Calculated properties

Pd8Sb [I4/mmm] by r2SCAN meta-GGA → G-modulus 36 GPa, Young's modulus of elasticity 100 GPa